First-principles data

Q: What does r2SCAN give for CaAgP (P4/nmm)?
A: The field gradient Vzz (P) is 4.62 ×10²¹ V/m² and the field gradient's asymmetry (P) is 0.00.

Q: What does r2SCAN give for orthorhombic Mn3CAs (Cmcm, #63)?
A: The field gradient Vzz (C) is -1.16 ×10²¹ V/m², the field gradient's asymmetry (C) is 0.78, the field gradient Vzz (As) is -2.28 ×10²¹ V/m², the field gradient's asymmetry (As) is 0.48, the quadrupole coupling size (As) is 17.1 MHz and the highest NQR line (As) is 8.89 MHz.

Q: What does r2SCAN+U give for monoclinic Rb2GaPu3O12 (C2/m, #12)?
A: The field gradient Vzz (Rb) is -0.48 ×10²¹ V/m², the field gradient's asymmetry (Rb) is 0.54, the quadrupole coupling size (Rb) is 1.55 MHz, the highest NQR line (Rb) is 0.812 MHz, the field gradient Vzz (Ga) is -6.25 ×10²¹ V/m² and the field gradient's asymmetry (Ga) is 0.05.

Q: What does r2SCAN give for La2Sc2CSb2 (I4/mmm)?
A: The field gradient Vzz (La) is -8.00 ×10²¹ V/m², the field gradient's asymmetry (La) is 0.00, the quadrupole coupling size (La) is 39.9 MHz, the highest NQR line (La) is 8.54 MHz, the field gradient Vzz (Sc) is -10.3 ×10²¹ V/m² and the field gradient's asymmetry (Sc) is 0.10.

Task: estimate the r2SCAN+rVV10 result for monoclinic C18H10Cr2O6 (P21/c, #14).
Answer: field gradient Vzz (Cr) 3.33 ×10²¹ V/m², field gradient's asymmetry (Cr) 0.25, quadrupole coupling size (Cr) 12.1 MHz and highest NQR line (Cr) 6.10 MHz

Q: What does r2SCAN give for tetragonal Hf2TiZnN (P4/mmm, #123)?
A: The field gradient Vzz (Hf) is -32.8 ×10²¹ V/m², the field gradient's asymmetry (Hf) is 0.02, the quadrupole coupling size (Hf) is 2674 MHz, the highest NQR line (Hf) is 573 MHz, the field gradient Vzz (Ti) is -11.1 ×10²¹ V/m² and the field gradient's asymmetry (Ti) is 0.00.

Task: estimate the r2SCAN result for trigonal LiTlZrF6 (P-31c, #163).
Answer: field gradient Vzz (Zr) 1.92 ×10²¹ V/m², field gradient's asymmetry (Zr) 0.00, quadrupole coupling size (Zr) 8.16 MHz, highest NQR line (Zr) 2.45 MHz, field gradient Vzz (F) 2.11 ×10²¹ V/m² and field gradient's asymmetry (F) 0.35

Task: estimate the r2SCAN result for Ti2Co2Ga (P4/mbm).
Answer: field gradient Vzz (Ti) 4.27 ×10²¹ V/m², field gradient's asymmetry (Ti) 0.20, quadrupole coupling size (Ti) 25.5 MHz, highest NQR line (Ti) 5.44 MHz, field gradient Vzz (Co) 4.61 ×10²¹ V/m² and field gradient's asymmetry (Co) 0.64

Task: estimate the r2SCAN+U result for orthorhombic BaVF4 (Cmcm, #63).
Answer: field gradient Vzz (Ba) 10.6 ×10²¹ V/m², field gradient's asymmetry (Ba) 0.59, quadrupole coupling size (Ba) 60.4 MHz, highest NQR line (Ba) 31.9 MHz, field gradient Vzz (V) 2.61 ×10²¹ V/m² and field gradient's asymmetry (V) 0.11

Q: What does r2SCAN give for hexagonal Zr3NiIrPdAl3 (P-6, #174)?
A: The field gradient Vzz (Al) is 0.93 ×10²¹ V/m², the field gradient's asymmetry (Al) is 0.61, the quadrupole coupling size (Al) is 3.29 MHz and the highest NQR line (Al) is 0.929 MHz.

Q: What does r2SCAN give for tetragonal TmRu2Ge2 (I4/mmm, #139)?
A: The field gradient Vzz (Ru) is 4.51 ×10²¹ V/m², the field gradient's asymmetry (Ru) is 0.00, the quadrupole coupling size (Ru) is 50.1 MHz, the highest NQR line (Ru) is 15.0 MHz, the field gradient Vzz (Ge) is 6.11 ×10²¹ V/m² and the field gradient's asymmetry (Ge) is 0.00.

Q: What does r2SCAN give for monoclinic Y2AuSn (P21/m, #11)?
A: The field gradient Vzz (Sn) is 2.73 ×10²¹ V/m² and the field gradient's asymmetry (Sn) is 0.79.

Task: estimate the r2SCAN result for orthorhombic Ba3Zn3Ga2 (Cmcm, #63).
Answer: field gradient Vzz (Ga) -2.23 ×10²¹ V/m², field gradient's asymmetry (Ga) 0.48, quadrupole coupling size (Ga) 9.23 MHz and highest NQR line (Ga) 4.79 MHz

Task: estimate the r2SCAN result for hexagonal BaSr2Ga2Al3 (P63/mmc, #194).
Answer: field gradient Vzz (Ba) -2.44 ×10²¹ V/m², field gradient's asymmetry (Ba) 0.00, quadrupole coupling size (Ba) 13.9 MHz, highest NQR line (Ba) 6.96 MHz, field gradient Vzz (Sr) 0.07 ×10²¹ V/m² and field gradient's asymmetry (Sr) 0.00

Task: estimate the r2SCAN result for RbTl2RuF8 (P2/m).
Answer: field gradient Vzz (Ru) -4.19 ×10²¹ V/m², field gradient's asymmetry (Ru) 0.69, quadrupole coupling size (Ru) 46.6 MHz and highest NQR line (Ru) 13.0 MHz

Task: estimate the r2SCAN result for tetragonal MgV2Rh3 (P4/mmm, #123).
Answer: field gradient Vzz (Mg) -0.21 ×10²¹ V/m², field gradient's asymmetry (Mg) 0.00, quadrupole coupling size (Mg) 1.00 MHz, highest NQR line (Mg) 0.300 MHz, field gradient Vzz (V) 1.23 ×10²¹ V/m² and field gradient's asymmetry (V) 0.00

Task: estimate the r2SCAN result for tetragonal Pr2InGe2 (P4/mbm, #127).
Answer: field gradient Vzz (In) -9.12 ×10²¹ V/m², field gradient's asymmetry (In) 0.00, quadrupole coupling size (In) 170 MHz, highest NQR line (In) 28.4 MHz, field gradient Vzz (Ge) -10.8 ×10²¹ V/m² and field gradient's asymmetry (Ge) 0.07

Task: estimate the r2SCAN result for hexagonal Y3CoGa5 (P-62m, #189).
Answer: field gradient Vzz (Y) -4.29 ×10²¹ V/m², field gradient's asymmetry (Y) 0.08, field gradient Vzz (Co) 2.53 ×10²¹ V/m², field gradient's asymmetry (Co) 0.00, quadrupole coupling size (Co) 25.7 MHz and highest NQR line (Co) 5.50 MHz

Q: What does r2SCAN give for orthorhombic PtInTe (Pca21, #29)?
A: The field gradient Vzz (In) is 15.5 ×10²¹ V/m², the field gradient's asymmetry (In) is 0.75, the quadrupole coupling size (In) is 289 MHz, the highest NQR line (In) is 45.9 MHz, the field gradient Vzz (Te) is -28.5 ×10²¹ V/m² and the field gradient's asymmetry (Te) is 0.60.

Task: estimate the r2SCAN result for orthorhombic La2MgNi2 (Cmmm, #65).
Answer: field gradient Vzz (La) 1.65 ×10²¹ V/m², field gradient's asymmetry (La) 0.87, quadrupole coupling size (La) 8.23 MHz, highest NQR line (La) 1.62 MHz, field gradient Vzz (Mg) -0.95 ×10²¹ V/m² and field gradient's asymmetry (Mg) 0.34

Q: What does r2SCAN give for monoclinic V2Cr8Fe (C2/m, #12)?
A: The field gradient Vzz (V) is -1.02 ×10²¹ V/m², the field gradient's asymmetry (V) is 0.76, the quadrupole coupling size (V) is 1.28 MHz, the highest NQR line (V) is 0.258 MHz, the field gradient Vzz (Fe) is 1.35 ×10²¹ V/m² and the field gradient's asymmetry (Fe) is 0.24.

Task: estimate the r2SCAN result for monoclinic ScAg3Au (Cm, #8).
Answer: field gradient Vzz (Sc) 1.36 ×10²¹ V/m², field gradient's asymmetry (Sc) 0.88, quadrupole coupling size (Sc) 7.21 MHz and highest NQR line (Sc) 1.42 MHz

Q: What does r2SCAN give for rhombohedral YNi3Al9 (R32, #155)?
A: The field gradient Vzz (Y) is -0.03 ×10²¹ V/m², the field gradient Vzz (Ni) is 0.76 ×10²¹ V/m², the field gradient's asymmetry (Ni) is 0.32, the quadrupole coupling size (Ni) is 2.97 MHz and the highest NQR line (Ni) is 1.51 MHz.

Task: estimate the r2SCAN result for tetragonal Na4PdPtH4 (P4/mmm, #123).
Answer: field gradient Vzz (Pd) -20.7 ×10²¹ V/m², field gradient's asymmetry (Pd) 0.00, quadrupole coupling size (Pd) 331 MHz and highest NQR line (Pd) 99.2 MHz